With DFT-r2SCAN, we obtain for Ta$_{3}$MgB$_{8}$ [#191] a ρ of 9.95 g/cm^3, a ΔE vs. competing phases of 55 meV/atom, an E$_{coh}$ per atom of 6.89 eV/atom and a N(E$_{F}$) of 0.20 per eV per atom.
With r²SCAN+rVV10, we obtain for InBiSe$_{2}$ [#123] a magnetic moment of 0.0 μB per atom.
With DFT-r2SCAN, we obtain for a (1 1 0) slab of Na$_{4}$SnO$_{4}$ (sodium orthostannate) [#2] a surface energy of 0.6 J m-2.
Calculations on Cu$_{2}$F [#166] with optB86b-vdW yield an enthalpy of formation of -0.7 eV/atom.
As measured, Cu2O (Pn-3m) has a formation enthalpy of -166.7 kJ/mol (cubic, 298 K). Calculations on Cu2O [Pn-3m] with DFT-r2SCAN yield an enthalpy of formation of -0.5 eV/atom.
With r²SCAN+rVV10, we obtain for SrBa$_{5}$Te$_{2}$O$_{12}$ [#2] a ρ of 6.23 g/cm^3, a ΔE vs. competing phases of 16 meV/atom and an E$_{coh}$ per atom of 5.21 eV/atom.
With DFT-r2SCAN, we obtain for PtPdMg$_{4}$ [#97] a ρ of 5.89 g/cm^3, a ΔE vs. competing phases of 16 meV/atom, an E$_{coh}$ per atom of 3.41 eV/atom and a N(E$_{F}$) of 0.22 per eV per atom.
With DFT-HSE06, we obtain for PtGeS [#198] (carriers: electrons) a HSE06 conduction-band effective mass in the light-mass direction neglecting spin–orbit interaction of 1.63 m0, a largest principal electron effective mass (HSE06, no spin-orbit coupling) of 1.63 m0, an assured m*$_{DOS}$,e (HSE06, no SOC) of 4.74 m0, an electron Fermi surface complexity factor (HSE06, no SOC) of 5.0, an assured electron complexity factor (HSE06, no SOC) of 4.9 and a smallest same-k energy spacing of the first and second conduction bands near the band edge in HSE06 without spin-orbit interaction of 0.08 eV.
Calculations on NiKO$_{2}$ [#19] with r²SCAN+U yield an atomic volume of 15 A^3/atom.
Calculations on ZnNiHoSi$_{2}$ [#119] with DFT-r2SCAN yield a bulk resistivity at room temperature of 12 μΩ cm.
Calculations on Al$_{4}$TiC$_{4}$ [#164] (spin-orbit: if heavy) with anisotropic Eliashberg theory in r²SCAN yield an anisotropic Eliashberg Tc with the r2SCAN functional (incl. SOC correction, if any) of 1.4 K.
With r²SCAN+rVV10, from the Fermi surface, we obtain for TiNbS4 [P2/m] an average unscreened plasma frequency of 3.41 eV.
With r²SCAN+rVV10, we obtain for ZnSiAs$_{2}$ (zinc silicon diarsenide) [#24] a ΔE vs. competing phases of 18 meV/atom.
With perturbation theory (r²SCAN), we obtain for CaSb2Te4 [R-3m] (temperature: 600, bands: hse06, carriers: holes, doping: 19) an ε$_{∞}$ used in AMSET of 17.1.
With DFT-r2SCAN, we obtain for a (10$\bar{1}$7) slab of ZnLaO [#166] a surface energy of 0.7 J m-2.
With Meep, on r²SCAN with the gap of HSE06, we obtain for TlBiHfTiO6 [R3m] an efficiency of one zone of a flat lens at a wavelength of 532 nm of 57 %.